GGA-PBEsol run on BaAg2BSe4 (I-42m), neutral Ag vacancy, 32-atom cell, from the pure elements finished: defect formation enthalpy ΔHf = 0.6 eV
r²SCAN run on NaTl2MnCl6 (I4/m), neutral Tl self-interstitial, 30-atom supercell, elemental reference states finished: defect formation enthalpy ΔHf = -0.3 eV
TM run on Pd5Au2Sb (C2/m), neutral O at an interstitial site, 32-atom supercell, elemental reference states (remark: doubtful: it includes the strain energy of another functional's geometry) finished: defect formation enthalpy ΔHf = 0.6 eV
r2SCAN+rVV10 run on HfSeH2 (R-3m), neutral Li at an interstitial site, 32-atom supercell, elemental reference states finished: defect formation enthalpy ΔHf = -1.3 eV
PET-MAD-S 1.6 (machine-learned potential) run on La2Pt4SnSi3 (P-4m2), neutral Si-site vacancy (5-fold site), 30-atom supercell, elemental reference states finished: defect formation enthalpy ΔHf = 2.5 eV
PET-OMAD-S (machine-learned potential) run on YPd4Sb2 (P42/mnm), neutral Sb-site vacancy, 28-atom supercell, elemental reference states finished: defect formation enthalpy ΔHf = 1.9 eV
r²SCAN run on TiV3C2P2 (P3m1), neutral P-site vacancy (next to 3 Ti and 3 V), 32-atom supercell, elemental reference states finished: defect formation enthalpy ΔHf = 2.5 eV
HSE run on MgZn7O8 (Cm), neutral Zn-site vacancy (site 6 of 7), 32-atom supercell, elemental reference states (remark: doubtful: it includes the strain energy of another functional's geometry) finished: defect formation enthalpy ΔHf = 6.8 eV
HSE run on Mg2CdZn3S6 (Cm), neutral S-site vacancy (next to 4 Zn), 24-atom supercell, elemental reference states finished: defect formation enthalpy ΔHf = 4.1 eV
r²SCAN run on AgNiTe2 (R-3m), neutral O interstitial, 28-atom cell, from the pure elements finished: defect formation enthalpy ΔHf = -0.8 eV
r²SCAN run on Ga6N5As (Cm), neutral Ga-site vacancy (site 2 of 6), 24-atom supercell, elemental reference states (remark: doubtful: a label or description may not fit the structure that was computed) finished: defect formation enthalpy ΔHf = 2.0 eV
r²SCAN run on Zr2RhNiCu2In2 (P-4m2), neutral Ni-site vacancy, 32-atom supercell, elemental reference states finished: defect formation enthalpy ΔHf = 1.1 eV